DFT results

Calculations on neutral hydrogen in an interstitial position in Al2InSb3 [I-4m2, #119] (30-atom simulation cell) with DFT (LDA) (remark: doubtful: the moment doesn't fit the electron count, so bands are partly filled on this k-mesh) yield a total spin magnetic moment of the cell of 0.843 μB and a largest local magnetic moment (spin contribution) of 0.347 μB.

With DFT-PBE, we obtain for a neutral Sn vacancy (site 1 of 2) in PbSn3O8 [Cmmm] (24-atom cell) a total spin magnetic moment of the cell of 4 μB and a largest local magnetic moment (spin contribution) of 0.545 μB.

With DFT-PBE, we obtain for a neutral In vacancy (site 3 of 4) in In4GaAs5 [Cm] (30-atom cell) a total spin magnetic moment of the cell of 1.061 μB and a largest local magnetic moment (spin contribution) of 0.119 μB.

With DFT-PBEsol, we obtain for Al substituting for Sn (next to 2 S and 4 Se) in SnSSe [C2] (1 in 8) (remark: doubtful) a total spin magnetic moment of the cell of 0.310 μB and a largest local magnetic moment (spin contribution) of 0.045 μB.